Relaxed structures from a DFT study of N on Si's site at the Si core of the basal 90° Shockley partial in SiC (P63mc)

They can include metastable forms and reference structures, such as a clean host or a free molecule. Learned potentials proposed many of the starting structures, and made any amorphous part.

The defect in the dipole's cell (C448NSi447, net moment 1 μB), relaxed in r2SCAN:
896
Lattice="19.5304 -20.1947 -1.4829 17.7455 20.1947 1.5496 0 0 12.3107" pbc="T T T"
C 7.008 -2.981 -0.082
Si 5.33 -2.254 -0.1
Si 31.913 -2.035 -0.054
C 19.116 -17.963 -0.015
Si 20.911 -17.342 -0.022
C 15.704 -15.406 0.012
C 20.99 -15.448 0
Si 17.476 -14.79 0.01
Si 22.782 -14.826 0.003
C 17.505 -12.9 0.025
C 22.817 -12.921 0.026
Si 15.742 -12.267 0.029
Si 21.044 -12.285 0.027
Si 26.39 -12.315 0.046
C 10.427 -10.416 0.03
C 15.737 -10.391 0.042
C 21.051 -10.39 0.043
Si 13.962 -9.777 0.042
Si 19.271 -9.759 0.045
Si 24.616 -9.751 0.048
C 8.645 -7.954 0.008
C 29.967 -7.817 0.047
Si 10.417 -7.358 0.041
C 31.788 -5.277 0.013
Si 6.931 -4.854 -0.03
Si 28.16 -4.599 0.048
C 33.687 -2.751 -0.01
C 28.124 -2.665 0.042
C 26.397 -10.397 0.051
C 13.938 -7.899 0.056
C 19.246 -7.863 0.061
C 24.608 -7.837 0.06
Si 15.693 -7.258 0.064
Si 21.018 -7.232 0.064
Si 26.39 -7.186 0.06
C 10.409 -5.509 0.064
C 15.641 -5.374 0.085
C 20.962 -5.341 0.08
C 26.368 -5.272 0.071
Si 12.136 -4.819 0.086
Si 17.388 -4.727 0.087
Si 22.731 -4.697 0.083
C 12.081 -2.934 0.132
C 17.275 -2.835 0.107
C 22.618 -2.804 0.105
Si 15.479 -2.218 0.12
Si 20.793 -2.191 0.104
Si 26.239 -2.104 0.118
C 15.257 -0.332 0.147
C 20.587 -0.307 0.121
Si 18.777 0.323 0.118
Si 24.126 0.368 0.14
Si 10.318 -2.408 0.158
C 26.007 -0.221 0.205
Si 13.429 0.28 0.196
C 9.896 -0.574 0.455
C 8.308 -0.559 1.104
C 29.744 -0.19 1.313
Si 7.887 -2.392 1.444
C 2.929 -0.317 1.42
Si 4.759 0.293 1.371
C 4.942 2.184 1.436
Si 6.781 2.768 1.442
Si 18.261 -17.326 1.529
C 23.661 -15.471 1.537
C 18.338 -15.435 1.544
Si 20.118 -14.809 1.543
Si 7.764 -7.353 1.541
C 7.776 -5.497 1.524
C 4.432 -2.876 1.451
C 31.005 -2.732 1.526
Si 2.707 -2.212 1.456
Si 34.649 -2.165 1.529
Si 29.223 -2.044 1.493
C 34.866 -0.275 1.501
Si 36.681 0.341 1.511
Si 31.504 0.428 1.545
Si 28.197 3.007 1.528
C 6.824 4.676 1.497
C 12.205 9.786 1.549
Si 10.428 10.445 1.542
C 15.794 12.321 1.53
C 21.097 12.283 1.535
Si 17.58 12.939 1.529
Si 22.869 12.885 1.537
Si 12.23 13 1.52
C 17.636 14.833 1.508
C 22.905 14.762 1.514
Si 14.07 15.527 1.501
Si 19.428 15.455 1.504
C 19.546 17.353 1.474
Si 17.801 18.003 1.476
Si 14.842 -14.764 1.553
C 14.861 -12.885 1.565
C 20.155 -12.91 1.562
C 25.49 -12.946 1.578
Si 13.094 -12.265 1.571
Si 18.387 -12.278 1.567
Si 23.714 -12.296 1.57
C 13.088 -10.401 1.579
C 18.388 -10.391 1.582
C 23.724 -10.391 1.584
Si 11.312 -9.807 1.573
Si 16.613 -9.761 1.585
Si 21.941 -9.755 1.585
Si 27.29 -9.747 1.592
C 11.299 -7.946 1.581
C 16.585 -7.873 1.601
C 21.923 -7.852 1.6
C 27.293 -7.82 1.596
Si 13.051 -7.298 1.597
Si 18.348 -7.242 1.604
Si 23.702 -7.213 1.602
Si 29.078 -7.17 1.589
C 13.016 -5.424 1.621
C 18.29 -5.355 1.621
C 23.658 -5.315 1.617
C 29.092 -5.24 1.578
Si 9.539 -4.919 1.605
Si 14.749 -4.752 1.628
Si 20.049 -4.715 1.623
Si 25.437 -4.651 1.617
Si 30.922 -4.637 1.56
C 19.931 -2.823 1.64
C 25.345 -2.75 1.646
Si 18.124 -2.202 1.645
Si 23.492 -2.164 1.644
Si 21.449 0.336 1.65
C 10.513 2.086 1.649
C 15.943 2.204 1.644
C 21.268 2.226 1.627
C 31.619 2.318 1.568
C 26.463 2.375 1.623
Si 12.307 2.771 1.646
Si 17.707 2.838 1.631
Si 23.009 2.868 1.622
Si 33.39 2.906 1.553
C 12.24 4.675 1.603
C 17.619 4.728 1.605
C 22.933 4.752 1.598
C 28.193 4.861 1.551
Si 8.63 5.288 1.562
Si 14.024 5.336 1.6
Si 19.384 5.365 1.599
Si 24.679 5.412 1.583
Si 29.951 5.473 1.576
C 8.638 7.221 1.555
C 13.993 7.245 1.577
C 19.341 7.258 1.579
C 24.651 7.287 1.574
C 29.955 7.335 1.58
Si 12.205 7.87 1.568
Si 17.56 7.883 1.575
Si 22.875 7.887 1.575
Si 28.18 7.922 1.573
C 17.549 9.776 1.556
C 22.858 9.761 1.562
Si 15.774 10.417 1.55
Si 21.089 10.395 1.556
Si 26.396 10.378 1.568
C 9.555 -3.088 1.668
C 14.649 -2.859 1.658
Si 12.865 -2.26 1.68
C 17.924 -0.316 1.657
C 23.274 -0.282 1.668
Si 16.109 0.31 1.675
C 12.578 -0.376 1.762
Si 26.698 0.533 1.836
Si 10.706 0.186 1.893
Si 7.492 0.206 2.751
Si 28.876 0.553 2.781
C 5.618 -0.361 2.881
Si 6.931 -4.854 3.048
C 7.007 -2.981 2.996
Si 5.329 -2.254 2.978
Si 2.071 0.323 2.968
C 7.688 2.105 2.971
C 2.247 2.214 2.994
Si 4.06 2.826 2.984
Si 5.934 5.332 3.037
C 20.283 14.809 3.047
C 14.959 14.863 3.04
Si 22.065 15.422 3.044
Si 16.766 15.477 3.041
C 16.878 17.375 3.017
C 19.112 -17.966 3.064
Si 20.908 -17.344 3.057
C 15.696 -15.419 3.086
C 20.989 -15.45 3.078
Si 17.469 -14.797 3.086
Si 22.781 -14.827 3.081
C 17.502 -12.905 3.102
C 22.817 -12.922 3.104
Si 15.739 -12.272 3.107
Si 21.044 -12.286 3.105
Si 26.39 -12.315 3.124
C 10.428 -10.419 3.108
C 15.736 -10.394 3.121
C 21.051 -10.391 3.121
C 26.398 -10.397 3.128
Si 13.962 -9.779 3.122
Si 19.271 -9.759 3.124
Si 24.618 -9.749 3.126
C 8.645 -7.956 3.086
C 13.938 -7.9 3.135
C 19.247 -7.863 3.14
C 24.612 -7.832 3.137
C 29.97 -7.824 3.128
Si 10.417 -7.359 3.119
Si 15.693 -7.258 3.142
Si 21.018 -7.231 3.141
Si 26.396 -7.179 3.137
C 10.409 -5.51 3.142
C 26.38 -5.256 3.145
C 31.805 -5.305 3.103
Si 28.178 -4.573 3.106
C 33.732 -2.802 3.08
C 28.174 -2.591 3.07
Si 31.968 -2.143 3.069
C 32.282 -0.261 3.052
Si 34.063 0.359 3.061
C 34.225 2.249 3.083
C 29.033 2.397 3.053
Si 9.547 2.693 3.14
Si 30.783 2.968 3.094
C 9.531 4.628 3.119
C 14.939 4.713 3.145
C 20.283 4.736 3.14
C 25.557 4.822 3.129
C 30.82 4.835 3.105
Si 11.323 5.3 3.132
Si 16.713 5.356 3.139
Si 22.039 5.377 3.134
Si 27.31 5.458 3.098
C 11.312 7.224 3.109
C 16.672 7.256 3.117
C 22 7.263 3.117
C 27.3 7.32 3.109
Si 9.532 7.868 3.094
Si 14.885 7.879 3.112
Si 20.223 7.883 3.115
Si 25.524 7.905 3.112
C 9.537 9.792 3.081
C 14.879 9.781 3.092
C 20.207 9.767 3.097
C 25.511 9.767 3.107
Si 13.102 10.429 3.083
Si 18.437 10.407 3.091
Si 23.738 10.382 3.099
C 13.118 12.347 3.063
C 18.453 12.304 3.071
C 23.737 12.256 3.081
Si 20.231 12.92 3.07
Si 14.911 12.962 3.062
C 15.64 -5.374 3.163
C 20.963 -5.34 3.157
Si 12.136 -4.819 3.164
Si 17.388 -4.727 3.164
Si 22.731 -4.695 3.159
C 12.081 -2.934 3.21
C 17.274 -2.835 3.183
C 22.617 -2.801 3.177
Si 10.318 -2.408 3.236
Si 15.479 -2.218 3.197
Si 20.792 -2.189 3.178
Si 26.228 -2.078 3.184
C 15.257 -0.332 3.224
C 20.592 -0.304 3.185
Si 18.779 0.323 3.188
Si 24.073 0.366 3.236
C 13.249 2.173 3.197
C 18.614 2.216 3.171
C 23.883 2.255 3.17
Si 15.023 2.821 3.179
Si 20.368 2.849 3.163
Si 25.589 2.959 3.155
C 25.87 -0.221 3.323
Si 13.429 0.28 3.273
C 9.896 -0.574 3.532
C 8.308 -0.56 4.181
C 29.624 -0.191 4.388
Si 4.758 0.292 4.449
C 4.431 -2.876 4.529
Si 7.887 -2.393 4.522
Si 2.705 -2.213 4.534
C 2.927 -0.317 4.498
Si 31.412 0.394 4.54
C 4.941 2.183 4.514
Si 6.781 2.767 4.52
C 18 19.896 4.534
Si 18.249 -17.331 4.604
C 23.661 -15.472 4.615
C 18.332 -15.439 4.621
Si 14.838 -14.778 4.629
Si 20.114 -14.811 4.62
C 14.86 -12.895 4.642
C 20.153 -12.913 4.64
Si 13.094 -12.278 4.649
Si 18.385 -12.282 4.644
Si 23.714 -12.296 4.648
Si 7.765 -7.354 4.619
C 7.776 -5.498 4.602
C 29.086 -5.234 4.649
Si 30.917 -4.655 4.642
C 30.992 -2.756 4.613
Si 34.664 -2.179 4.618
Si 29.205 -2.048 4.576
C 34.89 -0.286 4.6
Si 36.689 0.337 4.6
C 31.596 2.282 4.615
Si 33.37 2.888 4.62
Si 28.178 3.011 4.609
C 6.823 4.676 4.575
C 28.188 4.861 4.63
Si 8.63 5.288 4.639
Si 29.953 5.454 4.646
C 8.638 7.221 4.632
Si 12.206 7.87 4.645
C 12.207 9.785 4.626
C 17.549 9.776 4.634
C 22.856 9.763 4.64
Si 10.429 10.441 4.62
Si 15.774 10.416 4.627
Si 21.088 10.396 4.634
Si 26.396 10.375 4.646
C 15.792 12.321 4.606
C 21.096 12.283 4.613
Si 17.578 12.938 4.605
Si 22.869 12.885 4.615
Si 12.236 12.985 4.604
C 17.634 14.832 4.584
C 22.904 14.762 4.592
Si 14.092 15.496 4.584
Si 19.427 15.455 4.581
C 19.545 17.352 4.551
Si 17.8 18 4.554
C 25.49 -12.946 4.656
C 13.087 -10.41 4.658
C 18.388 -10.394 4.659
C 23.724 -10.391 4.661
Si 11.312 -9.811 4.651
Si 16.612 -9.765 4.663
Si 21.941 -9.756 4.663
Si 27.29 -9.748 4.669
C 11.3 -7.949 4.659
C 16.585 -7.875 4.678
C 21.924 -7.852 4.677
C 27.292 -7.82 4.673
Si 13.051 -7.299 4.675
Si 18.348 -7.242 4.681
Si 23.702 -7.212 4.678
Si 29.075 -7.17 4.663
C 13.016 -5.425 4.699
C 18.29 -5.355 4.699
C 23.659 -5.313 4.692
Si 9.539 -4.919 4.682
Si 14.749 -4.751 4.706
Si 20.048 -4.714 4.699
Si 25.438 -4.65 4.691
C 9.555 -3.088 4.746
C 14.649 -2.858 4.735
C 19.929 -2.821 4.714
C 25.345 -2.751 4.714
Si 18.123 -2.201 4.721
Si 23.481 -2.161 4.719
C 17.925 -0.315 4.731
Si 21.422 0.336 4.731
C 10.513 2.086 4.727
C 15.943 2.204 4.721
C 21.255 2.228 4.706
C 26.441 2.382 4.701
Si 12.307 2.771 4.723
Si 17.707 2.838 4.708
Si 22.994 2.873 4.702
C 12.24 4.675 4.68
C 17.62 4.728 4.682
C 22.928 4.757 4.677
Si 14.024 5.335 4.678
Si 19.385 5.365 4.676
Si 24.671 5.427 4.665
C 13.994 7.244 4.654
C 19.342 7.258 4.656
C 24.647 7.297 4.654
C 29.957 7.322 4.656
Si 17.56 7.883 4.653
Si 22.872 7.891 4.654
Si 28.182 7.918 4.651
Si 12.866 -2.26 4.758
C 12.579 -0.376 4.84
C 23.219 -0.282 4.753
Si 16.11 0.311 4.751
Si 26.626 0.535 4.924
Si 10.706 0.186 4.97
Si 7.492 0.206 5.828
Si 28.822 0.535 5.904
C 5.619 -0.361 5.958
Si 2.073 0.322 6.05
C 7.688 2.105 6.048
C 19.104 -17.967 6.14
Si 20.904 -17.345 6.133
Si 6.931 -4.855 6.125
C 7.007 -2.981 6.074
C 28.154 -2.605 6.146
Si 5.329 -2.255 6.056
Si 31.951 -2.147 6.148
C 32.222 -0.261 6.078
Si 34.027 0.352 6.129
C 2.245 2.214 6.072
C 29.015 2.382 6.132
Si 4.059 2.826 6.062
Si 5.933 5.332 6.115
C 13.122 12.337 6.147
C 18.452 12.304 6.149
Si 20.23 12.92 6.148
Si 14.914 12.953 6.145
C 14.967 14.85 6.128
C 20.282 14.809 6.125
Si 22.064 15.422 6.122
Si 16.771 15.471 6.123
C 16.888 17.368 6.102
C 20.986 -15.45 6.155
C 15.691 -15.427 6.164
Si 17.465 -14.802 6.163
Si 22.779 -14.827 6.158
C 17.5 -12.908 6.179
C 22.816 -12.922 6.181
Si 15.737 -12.28 6.184
Si 21.043 -12.287 6.182
Si 26.39 -12.315 6.201
C 10.431 -10.425 6.186
C 15.735 -10.399 6.198
C 21.051 -10.392 6.197
C 26.398 -10.398 6.205
Si 13.962 -9.781 6.198
Si 19.271 -9.76 6.201
Si 24.617 -9.75 6.203
C 8.647 -7.957 6.163
C 13.939 -7.901 6.212
C 19.246 -7.864 6.216
C 24.61 -7.834 6.214
C 29.968 -7.825 6.203
Si 10.418 -7.36 6.197
Si 15.693 -7.258 6.219
Si 21.017 -7.232 6.218
Si 26.393 -7.183 6.214
C 10.409 -5.51 6.22
C 15.641 -5.374 6.24
C 20.96 -5.341 6.234
C 26.374 -5.263 6.22
C 31.803 -5.312 6.185
Si 12.136 -4.819 6.242
Si 17.388 -4.726 6.242
Si 22.728 -4.697 6.235
Si 28.168 -4.581 6.183
C 33.722 -2.803 6.161
C 34.209 2.242 6.155
C 23.868 2.256 6.246
Si 9.548 2.693 6.218
Si 20.363 2.85 6.244
Si 30.771 2.94 6.159
Si 25.569 2.973 6.231
C 9.531 4.628 6.196
C 14.94 4.713 6.222
C 20.282 4.737 6.22
C 25.551 4.831 6.206
C 30.818 4.811 6.179
Si 11.324 5.3 6.21
Si 16.714 5.356 6.217
Si 22.038 5.378 6.215
Si 27.309 5.458 6.178
C 11.313 7.224 6.187
C 16.673 7.255 6.195
C 22 7.265 6.196
C 27.3 7.319 6.188
Si 9.532 7.867 6.172
Si 14.887 7.878 6.19
Si 20.222 7.883 6.193
Si 25.524 7.904 6.193
C 9.536 9.789 6.159
C 14.881 9.78 6.17
C 20.206 9.768 6.175
C 25.511 9.766 6.186
Si 13.103 10.424 6.163
Si 18.436 10.407 6.17
Si 23.738 10.382 6.177
C 23.737 12.256 6.159
C 12.082 -2.934 6.287
C 17.276 -2.833 6.261
C 22.608 -2.804 6.251
Si 10.318 -2.408 6.313
Si 15.48 -2.217 6.275
Si 20.786 -2.188 6.255
Si 26.208 -2.086 6.256
C 15.259 -0.332 6.301
C 20.573 -0.304 6.268
Si 18.771 0.323 6.269
Si 24.027 0.364 6.308
C 13.249 2.173 6.274
C 18.61 2.216 6.25
Si 15.024 2.82 6.256
C 25.807 -0.233 6.389
Si 13.43 0.28 6.351
C 9.897 -0.574 6.61
C 8.308 -0.56 7.259
C 29.603 -0.22 7.504
Si 4.76 0.292 7.527
C 4.432 -2.876 7.607
Si 7.887 -2.393 7.599
Si 2.708 -2.213 7.613
C 2.932 -0.318 7.577
Si 31.39 0.385 7.605
C 4.942 2.183 7.591
Si 6.781 2.767 7.597
C 19.546 17.351 7.632
Si 17.801 17.999 7.638
C 18.006 19.894 7.619
Si 18.247 -17.33 7.682
C 23.661 -15.471 7.692
C 18.33 -15.439 7.699
Si 14.836 -14.792 7.71
Si 20.113 -14.811 7.698
C 14.858 -12.904 7.721
C 20.152 -12.912 7.717
C 25.49 -12.946 7.733
Si 13.095 -12.276 7.723
Si 18.384 -12.284 7.72
Si 23.713 -12.297 7.724
C 13.089 -10.41 7.733
C 18.387 -10.395 7.736
C 23.723 -10.392 7.738
Si 11.313 -9.811 7.728
Si 16.613 -9.764 7.738
Si 21.94 -9.757 7.739
Si 27.289 -9.749 7.747
C 11.3 -7.949 7.736
Si 7.765 -7.354 7.696
Si 29.072 -7.174 7.738
C 7.776 -5.498 7.679
C 29.08 -5.247 7.722
Si 30.908 -4.654 7.719
C 30.972 -2.762 7.69
Si 34.643 -2.174 7.703
Si 29.183 -2.076 7.659
C 34.866 -0.281 7.675
Si 36.677 0.337 7.675
C 31.589 2.263 7.689
Si 33.361 2.879 7.697
Si 28.171 3.007 7.686
C 6.824 4.676 7.652
C 28.188 4.855 7.711
Si 8.63 5.288 7.717
Si 29.961 5.422 7.732
C 8.638 7.22 7.71
C 13.994 7.244 7.732
C 19.342 7.258 7.735
C 24.648 7.291 7.736
C 29.962 7.3 7.738
Si 12.206 7.87 7.724
Si 17.56 7.883 7.731
Si 22.873 7.889 7.734
Si 28.186 7.909 7.731
C 12.207 9.785 7.706
C 17.549 9.775 7.712
C 22.857 9.762 7.718
Si 10.428 10.44 7.697
Si 15.774 10.415 7.707
Si 21.088 10.396 7.711
Si 26.398 10.373 7.724
C 15.793 12.318 7.689
C 21.096 12.283 7.691
Si 17.578 12.937 7.686
Si 22.869 12.885 7.692
Si 12.235 12.981 7.684
C 17.635 14.83 7.667
C 22.904 14.762 7.669
Si 14.088 15.494 7.665
Si 19.428 15.454 7.661
C 16.585 -7.874 7.755
C 21.921 -7.854 7.754
C 27.289 -7.824 7.75
Si 13.051 -7.299 7.752
Si 18.348 -7.242 7.758
Si 23.698 -7.216 7.756
C 13.016 -5.425 7.776
C 18.29 -5.355 7.776
C 23.651 -5.32 7.769
Si 9.539 -4.919 7.76
Si 14.749 -4.751 7.784
Si 20.049 -4.714 7.778
Si 25.427 -4.661 7.764
C 9.555 -3.089 7.823
C 14.65 -2.858 7.813
C 19.932 -2.821 7.796
C 25.316 -2.767 7.777
Si 12.866 -2.26 7.835
Si 18.124 -2.2 7.801
Si 23.467 -2.163 7.792
C 17.924 -0.315 7.814
C 23.195 -0.285 7.833
Si 16.11 0.311 7.831
Si 21.409 0.335 7.812
C 10.514 2.086 7.804
C 15.943 2.204 7.8
C 21.254 2.228 7.788
C 26.423 2.398 7.762
Si 12.308 2.771 7.801
Si 17.706 2.838 7.787
Si 22.995 2.873 7.785
C 12.241 4.675 7.758
C 17.619 4.728 7.761
C 22.928 4.756 7.758
Si 14.024 5.335 7.756
Si 19.385 5.365 7.756
Si 24.673 5.419 7.751
C 12.579 -0.376 7.917
Si 26.569 0.544 7.939
Si 10.707 0.186 8.048
Si 7.493 0.206 8.906
Si 28.702 0.544 8.925
C 5.62 -0.361 9.037
C 32.27 -0.303 9.047
Si 5.33 -2.254 9.133
Si 2.073 0.322 9.123
C 7.688 2.105 9.126
C 2.246 2.214 9.147
Si 4.06 2.826 9.138
C 19.112 -17.962 9.215
Si 20.909 -17.342 9.208
C 15.686 -15.432 9.248
C 20.989 -15.449 9.232
Si 17.466 -14.803 9.242
Si 22.781 -14.826 9.235
C 8.646 -7.956 9.241
Si 6.931 -4.854 9.203
Si 28.148 -4.601 9.25
C 7.008 -2.981 9.151
C 33.697 -2.793 9.248
C 28.095 -2.663 9.193
Si 31.906 -2.107 9.233
Si 34.008 0.365 9.22
C 34.204 2.248 9.238
C 29.02 2.357 9.206
Si 5.934 5.332 9.192
Si 9.532 7.868 9.25
C 9.536 9.79 9.237
C 14.88 9.781 9.249
Si 13.101 10.428 9.244
Si 18.437 10.407 9.248
C 13.117 12.345 9.231
C 18.453 12.304 9.228
C 23.737 12.255 9.236
Si 20.231 12.919 9.226
Si 14.912 12.957 9.226
C 20.283 14.809 9.204
C 14.961 14.854 9.21
Si 22.065 15.421 9.2
Si 16.766 15.474 9.203
C 16.877 17.372 9.182
C 17.5 -12.909 9.257
C 22.817 -12.922 9.259
Si 15.739 -12.273 9.258
Si 21.044 -12.286 9.259
Si 26.39 -12.315 9.279
C 10.429 -10.421 9.263
C 15.736 -10.395 9.273
C 21.051 -10.391 9.275
C 26.397 -10.398 9.283
Si 13.962 -9.779 9.274
Si 19.271 -9.76 9.278
Si 24.615 -9.753 9.281
C 13.939 -7.9 9.289
C 19.246 -7.864 9.294
C 24.606 -7.839 9.292
C 29.965 -7.819 9.283
Si 10.418 -7.359 9.274
Si 15.693 -7.258 9.296
Si 21.017 -7.233 9.296
Si 26.387 -7.188 9.291
C 10.409 -5.51 9.297
C 15.641 -5.374 9.318
C 20.961 -5.341 9.313
C 26.36 -5.275 9.297
C 31.786 -5.281 9.275
Si 12.136 -4.819 9.319
Si 17.389 -4.727 9.32
Si 22.73 -4.698 9.315
C 17.276 -2.834 9.34
C 22.615 -2.803 9.338
Si 20.79 -2.188 9.338
Si 26.179 -2.106 9.305
C 18.611 2.215 9.33
C 23.879 2.252 9.328
Si 9.548 2.693 9.295
Si 15.023 2.82 9.335
Si 20.365 2.849 9.324
Si 25.595 2.942 9.319
Si 30.79 2.855 9.267
C 9.531 4.628 9.274
C 14.939 4.713 9.301
C 20.282 4.736 9.299
C 25.559 4.81 9.295
C 30.828 4.759 9.28
Si 11.324 5.3 9.287
Si 16.713 5.356 9.295
Si 22.038 5.377 9.294
Si 27.311 5.451 9.26
C 11.313 7.224 9.265
C 16.672 7.256 9.273
C 21.999 7.263 9.275
C 27.299 7.314 9.266
Si 14.885 7.879 9.268
Si 20.222 7.883 9.271
Si 25.524 7.903 9.272
C 20.207 9.767 9.253
C 25.512 9.766 9.264
Si 23.738 10.381 9.255
C 12.082 -2.934 9.365
Si 10.318 -2.408 9.391
Si 15.48 -2.218 9.353
C 15.258 -0.332 9.38
C 20.581 -0.304 9.357
C 25.785 -0.251 9.424
Si 13.43 0.28 9.429
Si 18.774 0.323 9.353
Si 24.028 0.357 9.377
C 13.249 2.173 9.353
C 9.897 -0.574 9.687
C 8.309 -0.56 10.336
Si 4.759 0.293 10.604
C 4.432 -2.876 10.684
Si 7.887 -2.393 10.677
Si 2.708 -2.212 10.689
C 2.93 -0.317 10.653
C 34.885 -0.27 10.74
C 28.541 -0.186 10.661
Si 36.686 0.342 10.745
C 4.942 2.184 10.668
Si 6.781 2.767 10.674
C 6.824 4.676 10.729
C 17.635 14.832 10.744
C 22.905 14.762 10.747
Si 14.078 15.508 10.746
Si 19.428 15.455 10.738
C 19.546 17.352 10.709
Si 17.8 18.001 10.712
C 18.007 19.896 10.69
Si 18.269 -17.318 10.761
C 23.661 -15.471 10.77
C 18.34 -15.431 10.777
Si 14.849 -14.756 10.789
Si 20.119 -14.806 10.775
C 14.866 -12.88 10.799
C 20.155 -12.909 10.795
C 25.49 -12.946 10.811
Si 13.094 -12.271 10.799
Si 18.386 -12.28 10.798
Si 23.714 -12.297 10.803
C 13.088 -10.405 10.81
C 18.388 -10.392 10.813
C 23.723 -10.393 10.817
Si 11.312 -9.808 10.805
Si 16.613 -9.763 10.816
Si 21.94 -9.756 10.818
Si 27.289 -9.748 10.825
C 11.3 -7.946 10.814
C 16.585 -7.874 10.832
C 21.922 -7.853 10.832
C 27.288 -7.821 10.828
Si 7.764 -7.353 10.773
Si 13.051 -7.298 10.829
Si 18.348 -7.242 10.836
Si 23.7 -7.215 10.834
Si 29.071 -7.166 10.818
C 7.777 -5.497 10.756
C 23.656 -5.317 10.849
C 29.065 -5.231 10.805
Si 9.539 -4.919 10.837
Si 25.436 -4.657 10.85
Si 30.87 -4.592 10.798
C 30.863 -2.617 10.766
Si 34.65 -2.159 10.766
Si 28.943 -2.041 10.752
C 26.5 2.297 10.84
Si 33.379 2.869 10.797
Si 28.203 2.993 10.768
C 12.24 4.675 10.836
C 17.619 4.728 10.839
C 22.931 4.753 10.836
C 28.192 4.847 10.787
Si 8.63 5.288 10.795
Si 14.024 5.335 10.833
Si 19.384 5.365 10.833
Si 24.676 5.416 10.826
Si 29.957 5.444 10.798
C 8.638 7.221 10.788
C 13.993 7.245 10.81
C 19.341 7.258 10.813
C 24.648 7.289 10.813
C 29.958 7.314 10.806
Si 12.205 7.87 10.802
Si 17.56 7.883 10.809
Si 22.874 7.888 10.811
Si 28.183 7.915 10.805
C 12.205 9.785 10.784
C 17.548 9.776 10.79
C 22.857 9.761 10.796
Si 10.427 10.443 10.776
Si 15.774 10.417 10.785
Si 21.089 10.395 10.789
Si 26.398 10.375 10.802
C 15.793 12.322 10.768
C 21.097 12.283 10.769
Si 17.579 12.939 10.764
Si 22.869 12.885 10.77
Si 12.228 12.998 10.769
C 13.016 -5.424 10.854
C 18.29 -5.355 10.854
Si 14.749 -4.751 10.861
Si 20.049 -4.715 10.856
C 9.555 -3.088 10.901
C 14.649 -2.858 10.891
C 19.931 -2.822 10.875
C 25.346 -2.755 10.878
Si 12.866 -2.26 10.913
Si 18.124 -2.201 10.88
Si 23.486 -2.165 10.88
C 17.924 -0.316 10.894
C 23.24 -0.286 10.927
Si 16.109 0.31 10.91
Si 21.433 0.334 10.9
Si 26.714 0.408 10.909
C 10.513 2.086 10.882
C 15.943 2.204 10.878
C 21.262 2.226 10.867
C 31.606 2.213 10.892
Si 12.307 2.771 10.879
Si 17.707 2.838 10.866
Si 23.003 2.869 10.861
C 12.578 -0.376 10.995
Si 10.706 0.186 11.126
N 31.267 0.756 11.326
Si 7.492 0.206 11.984
Si 29.554 0.644 11.962
C 5.619 -0.36 12.114
C 32.22 -0.08 12.214
Si 2.073 0.324 12.201
C 7.688 2.105 12.204
C 2.246 2.215 12.225
Si 4.06 2.827 12.216
Si 34.046 0.397 12.258
C 34.242 2.267 12.322
C 29.069 2.405 12.288
Si 5.934 5.332 12.27
Si 27.314 5.454 12.331
C 11.312 7.224 12.343
C 27.301 7.317 12.341
Si 9.532 7.868 12.327
Si 14.885 7.879 12.346
Si 20.222 7.883 12.348
Si 25.525 7.905 12.346
C 9.535 9.791 12.315
C 14.879 9.781 12.326
C 20.207 9.767 12.331
C 25.512 9.767 12.341
Si 13.102 10.428 12.319
Si 18.437 10.407 12.325
Si 23.738 10.381 12.332
C 13.119 12.345 12.303
C 18.454 12.304 12.305
C 23.737 12.256 12.314
Si 20.231 12.919 12.303
Si 14.911 12.963 12.303
C 20.284 14.809 12.281
C 14.959 14.864 12.286
Si 22.066 15.422 12.277
Si 16.765 15.478 12.278
C 16.878 17.376 12.256
C 13.249 2.173 12.43
C 18.614 2.215 12.407
C 23.901 2.25 12.397
Si 9.547 2.693 12.373
Si 15.023 2.82 12.412
Si 20.368 2.849 12.4
Si 25.618 2.925 12.376
Si 30.807 3.032 12.366
C 9.531 4.628 12.352
C 14.939 4.713 12.378
C 20.282 4.736 12.376
C 25.568 4.799 12.354
C 30.826 4.872 12.351
Si 11.323 5.3 12.365
Si 16.713 5.356 12.373
Si 22.038 5.376 12.37
C 16.672 7.256 12.351
C 21.999 7.263 12.351
C 18.005 19.898 13.766
